PuCu2Si2 (space group I4/mmm), Ni substituting for Cu, 1 in 10 by r²SCAN (remark: not the ground state) → density of electronic states g(E) within roughly 0.4 eV on either side of the Fermi level 0.648 states/eV per atom, spin polarisation in the vicinity of the Fermi level 54.99 %, cell spin magnetic moment 25.03 μB, largest atomic spin magnetic moment 4.795 μB
Te (space group Pm-3m), (110) surface, 8.9 Å film by PBEsol → computed energy gap 0.00 eV; vs measured: bulk Te (trigonal): band gap 0.33 eV (thermal gap)
EuSe2 (space group Immm) by PBEsol → computed energy gap 0.00 eV
titanium iron ruthenium silicide Ti3FeRu5Si3 (space group Imm2, No. 44) by SevenNet-l3i5 (machine-learned potential) → V/N 13.4 Å^3/atom
In3Ga3P2As4 (space group Pm, No. 6) by r²SCAN → electron effective mass m* 0.05 m_e
ordered In0.375Ga0.625N (space group Pm, No. 6), neutral N vacancy defect (site 6 of 8), 32-atom cell by r²SCAN → mean radial shift ⟨Δr⟩ of the defect's first neighbours (negative if inward) -0.033 angstrom, maximum host-atom displacement Δr_max 0.310 angstrom
Co2Pd2Ni5 intermetallic (space group C2/m, No. 12), (100) surface plane, 20.5 Å film by PBEsol → net spin moment 0.86 μB/atom
calcium zirconium iridium silicide CaZrIr4Si4 (space group P4/mmm, No. 123), substitutional Ru impurity at the Ir site, 1 in 12 by PBEsol+DMFT → max. long-lived d moment (PM state) 0.039 μB, largest instantaneous d-shell moment m_inst 1.384 μB